Simulation summary

cubic Fe13Si3 (No. 221), neutral Fe vacancy defect (VFe) (site 4 of 4), simulation box of 32 atoms | PBEsol | average outward relaxation of the first-neighbor shell around the defect: -0.082 Å | maximum displacement of a host atom from its unrelaxed position: 0.097 Å
tetragonal TiTa2NbC4 (No. 119), (100) surface plane, 4.4 Å thick layer | r2SCAN | surface energy γ: 1.87 J/m2
monoclinic AuCu6In2 (No. 12) | r2SCAN | volumetric mass density: 10.43 g/cm3 | mean nearest-neighbour (NN) spacing: 2.596 Å | lattice parameter along the a axis: 8.579 Å | b-axis lattice constant: 3.852 Å | c-axis length: 8.179 Å | ∠(a, c) of the conventional cell: 107.9 °
monoclinic Zr2TiC2 (No. 12), (010) surface plane, 4.7 Å thick layer | LDA | N(E) within ~0.2 eV of E_F: 0.735 states/eV per atom
monoclinic HfMoSb4 (No. 8), Sn replacing Sb (SnSb) (next to 3 Hf and 2 Mo), 1 out of 32 | r2SCAN+SOC (remark: doubtful: it includes the strain energy of another functional's geometry) | ΔE_sub: 0.58 eV
monoclinic FePTe (No. 14), neutral Te vacancy defect (VTe), simulation box of 36 atoms | r2SCAN | calculated max. energy gap near E_F: 0.457 eV | calculated gap between the highest occupied and lowest unoccupied levels: 0.457 eV
trigonal Co5Ni3Ag2 (No. 156), Cd replacing Ag (CdAg) (next to 6 Ag, 3 Co and 3 Ni), Cd doping level: 25% | r2SCAN | N(E) within ~0.4 eV of E_F: 0.763 states/eV per atom | spin polarisation near the Fermi level: -64.09 % | net spin magnetisation per cell: 21.62 μ_B | max. atomic spin moment m_s: 1.912 μ_B
tetragonal TaW4Ir5 (No. 123), (110) surface plane, 7.8 Å thick layer | r2SCAN | calculated E_g: 0.00 eV